Computed values

PrP2 (P21/c)
functional: DFT (r2SCAN)
first-neighbor distance r(P–P): 2.21 angstrom
nearest-neighbour bond length d(Pr–P): 2.94 angstrom

LaSc3Y (C2/m, no. 12)
functional: DFT (r2SCAN)
intraband plasma frequency: 1.83 eV
square root of the mean-square Fermi velocity: 1.62 ×10⁵ m/s
product of electrical resistivity ρ and carrier mean free path λ: 26.0 ×10⁻¹⁶ Ω m²
smallest intraband plasma frequency: 1.53 eV
ωp,max: 2.02 eV
resistivity–mean free path product along the best axis: 21.7 ×10⁻¹⁶ Ω m²

Eu3ThAl8 (R3m)
functional: DFT (r2SCAN)
calculated E_gap with SO coupling: 0.00 eV

CCrGaTa (P6_3mc, no. 186)
functional: DFT (r2SCAN)
density of states at the Fermi level with spin-orbit coupling: 0.33 per eV per atom

HoLa2Se6Tl3 (C2/m, no. 12)
functional: r²SCAN+rVV10
formation energy: -1.63 eV atom⁻¹

Au8Sb6Sn (P-1, no. 2)
functional: DFT (r2SCAN)
N_5d(EF) of Au in states/(eV·Au atom): 0.089
N_5s(EF) of Sn in states/(eV·Sn atom): 0.078
N_5p(EF) of Sn in states/(eV·Sn atom): 0.42
N_5s(EF) of Sb in states/(eV·Sb atom): 0.044
N_5p(EF) of Sb in states/(eV·Sb atom): 0.41

AlLa2P3 (C2/c, no. 15)
functional: r²SCAN with spin–orbit coupling
spin splitting ΔEVB: 0.00 meV
k-linear spin-splitting coefficient of the valence band: 0.00 eV Å
conduction-band spin splitting: 0.00 meV
coefficient α of the linear-in-k spin splitting in the conduction band: 0.00 eV Å

I5In3Tl2 (C2/m, no. 12)
functional: r²SCAN with spin–orbit coupling
spin splitting ΔEVB: 0.00 meV
k-linear spin-splitting coefficient of the valence band: 0.00 eV Å
conduction-band spin splitting: 0.00 meV
coefficient α of the linear-in-k spin splitting in the conduction band: 0.00 eV Å